Computed values

r2SCAN meta-GGA run on BaY6Si3B6O24F2 [P3m1, #156] finished: field gradient Vzz (Ba) = 12.5 ×10²¹ V/m², field gradient's asymmetry (Ba) = 0.00, quadrupole coupling size (Ba) = 71.2 MHz, highest NQR line (Ba) = 35.6 MHz, field gradient Vzz (Si) = 2.47 ×10²¹ V/m², field gradient's asymmetry (Si) = 0.67
HSE06 hybrid DFT run on Ni2FeSbO6 [R3] finished: theoretical least direct gap = 3.35 eV, theoretical band gap with spin-orbit coupling = 3.31 eV
r2SCAN+U+rVV10 run on TlPbMnCl6 [P1, #1] finished: volume = 25.4 Å³ per atom
r2SCAN meta-GGA run on CaPd4Ag8 [I4/mmm, #139] finished: states at the Fermi level = 0.27 per eV per atom
r2SCAN meta-GGA run on LaFeC2 [Cc] finished: log moment slope with log volume = 1.40, hydrostatic bulk modulus = 136 GPa
r2SCAN + spin-orbit coupling run on SrY2F8 [C2, #5] finished: valence spin splitting = 1 meV, conduction spin splitting = 0.00 meV
r2SCAN+U+rVV10 run on TlMnSbCl6 [P312] finished: theoretical band gap = 3.29 eV
r2SCAN meta-GGA run on ThIrGa [P-62m, #189] finished: volume = 20.6 Å³ per atom